MoSeTe (P-3m1) was studied in LDA (remark: doubtful: it includes the strain energy of another functional's geometry), where its formation energy from the elements equals -0.46 eV per atom.
Within WC, PtPdGeSi (Pmn2_1, #31) is found to have a formation energy from the elements of -0.55 eV per atom.
WGeSi (I4mm) was studied in revTPSS, where its formation energy from the elements equals -0.28 eV per atom.
Within PBE, MgHgZn2O4 (P3m1) is found to have a formation energy from the elements of -1.39 eV per atom.
Within LDA, ordered GaTe0.5Se0.25S0.25 (Cm, #8) (remark: doubtful: it includes the strain energy of another functional's geometry) is found to have a formation energy from the elements of -0.42 eV per atom.
Within PBE, NaLiCO3 (C2/m) (remark: doubtful: it includes the strain energy of another functional's geometry) is found to have a formation energy from the elements of -1.71 eV per atom.
Within PBEsol, PbSiGe18 (Pm, #6) is found to have a formation energy from the elements of 0.05 eV per atom.
Within LDA, Zn3S2Se (Imm2) (remark: doubtful: it includes the strain energy of another functional's geometry) is found to have a formation energy from the elements of -0.81 eV per atom.
Within LAK, a 2D sheet of SnBiSbTe4 (R3m, #160) (1L nanosheet) (remark: doubtful: it includes the strain energy of another functional's geometry) is found to have a formation energy from the elements of -0.09 eV per atom.
WSiC2 (P3m1, #156) was studied in PW91 (remark: doubtful: it includes the strain energy of another functional's geometry), where its formation energy from the elements equals 0.20 eV per atom.
PtGeO3 (Cc, #9) was studied in PBEsol, where its formation energy from the elements equals -0.82 eV per atom.
Hf2PbSi3N8 (C2, #5) was studied in SCAN (remark: doubtful: it includes the strain energy of another functional's geometry), where its formation energy from the elements equals -0.92 eV per atom.
Within PBEsol, Na3BSe3 (C2/c, #15) is found to have a formation energy from the elements of -0.77 eV per atom.
Within rev-vdW-DF2, CuFeSe2 (P4/nmm) is found to have a formation energy from the elements of -0.18 eV per atom.
Within PET-OMAD-S (machine-learned potential), ordered Sc0.25Ga0.25Al0.5N (P4mm, #99) is found to have a formation energy from the elements of -1.18 eV per atom.
Within LDA, AlIn3P2Sb2 (Fmm2) (remark: doubtful: it includes the strain energy of another functional's geometry) is found to have a formation energy from the elements of -0.15 eV per atom.
Sc2GaAl3N6 (C2/m, #12) was studied in PET-OMAD-S (machine-learned potential), where its formation energy from the elements equals -1.36 eV per atom.
ordered Ta0.5Nb0.5As1.5P0.5 (Cm, #8) was studied in MACE-MPA-0 (machine-learned potential), where its formation energy from the elements equals -0.53 eV per atom.
Zn2Sn3O8 (P6_3mc, #186) was studied in PW91 (remark: doubtful: it includes the strain energy of another functional's geometry), where its formation energy from the elements equals -1.54 eV per atom.
A 2D sheet of GeBi2Se2Te2 (R3m, #160) (1L nanosheet) was studied in rev-vdW-DF2, where its formation energy from the elements equals -0.21 eV per atom.
InAlO3 (P6_3/mmc, #194) was studied in LDA (remark: doubtful: it includes the strain energy of another functional's geometry), where its formation energy from the elements equals -2.56 eV per atom.
La2AlGaO6 (R-3) was studied in MACE-MPA-0 (machine-learned potential), where its formation energy from the elements equals -3.15 eV per atom.
Within revPBE, ordered Hf0.5Zr0.5N (C2/m, #12) (remark: doubtful: it includes the strain energy of another functional's geometry) is found to have a formation energy from the elements of -1.57 eV per atom.
Within PBE, Ta4RuNi (I422, #97) is found to have a formation energy from the elements of -0.20 eV per atom.